Simulation summary

rev-vdW-DF2 run on Pt(CH3)(CO)* decomposition to Pt(CH3)* + CO* on an Si-terminated PtSi(011) slab with axes labelled so that b < a < c finished: Pt-C distance in the transition state (breaking bond) = 2.88 Å, magnitude of the transition state's imaginary frequency (rigid slab) = 79 cm-1, net Bader charge on the adsorbate in the transition state = -0.86 e, zero-point correction to the forward barrier = -0.04 eV